Simulation summary

At the MACE-MPA-0 (machine-learned potential) level, Cd5SSe4 in R3m (+3% biaxial strain in the (001) plane) shows an energy relative to the unstrained cell of 11.40 meV/atom and a mean in-plane stress, positive in tension of 2.033 GPa. At the DFT-PBEsol level, tetragonal BaSe$_3$ (barium triselenide) in P$\bar{4}$2$_1$m (+3% uniaxial strain along [100], other dimensions held) shows an energy relative to the unstrained cell of 4.029 meV/atom and a uniaxial stress, positive in tension of 1.580 GPa. At the LAK level, tetragonal PbSn$_4$Se$_5$ in I4/mmm (+1.6% biaxial strain in the (001) plane, other dimensions held) shows an energy relative to the unstrained cell of 5.178 meV/atom and a mean in-plane stress, positive in tension of 1.639 GPa. At the PET-OMAD-S (machine-learned potential) level, monoclinic YGaAlN$_3$ in P2$_1$ (+2.4% uniaxial strain along [010]) shows an energy relative to the unstrained cell of 4.124 meV/atom and a uniaxial stress, positive in tension of 4.233 GPa. According to DFT-PBEsol, monoclinic ZrSi$_3$O$_8$ in C2 (+1.5% shear strain between [010] and [100]) has an energy relative to the unstrained cell of 0.237 meV/atom and a shear stress of 0.346 GPa. According to PET-MAD-S 1.6 (machine-learned potential), hexagonal Ta$_5$MoN$_6$ in P$\bar{6}$m2 (+2.4% biaxial strain in the (0001) plane, other dimensions held) has an energy relative to the unstrained cell of 24.76 meV/atom and a mean in-plane stress, positive in tension of 15.04 GPa. According to DFT-r2SCAN, NaH in Fm-3m (-1% biaxial strain in the (001) plane) has an energy relative to the unstrained cell of 0.902 meV/atom and a mean in-plane stress, positive in tension of -0.603 GPa. At the EAM (force field) level, C16 Zr2Ni in I4/mcm (-1.5% uniaxial strain along [100]) shows an energy relative to the unstrained cell of 0.549 meV/atom and a uniaxial stress, positive in tension of -0.644 GPa. At the PET-OMat-S (machine-learned potential) level, orthorhombic InGaAlAs$_3$ in Imm2 (-1% uniaxial strain along [010]) shows an energy relative to the unstrained cell of 0.723 meV/atom and a uniaxial stress, positive in tension of -0.887 GPa. According to EAM (force field), orthorhombic WMo in Cmmm (-3.6% biaxial strain in the (001) plane) has an energy relative to the unstrained cell of 72.42 meV/atom and a mean in-plane stress, positive in tension of -21.59 GPa. At the DFT-PBEsol level, trigonal W$_2$MoO$_9$ in P$\bar{3}$m1 (+1.5% uniaxial strain along [0001]) shows an energy relative to the unstrained cell of 1.667 meV/atom and a uniaxial stress, positive in tension of 2.843 GPa. At the rigid-ion Morse (force field) level, Mg3ZnO4 in Pm-3m (+1.5% shear strain between [001] and [110]) shows an energy relative to the unstrained cell of 0.723 meV/atom and a shear stress of 1.641 GPa.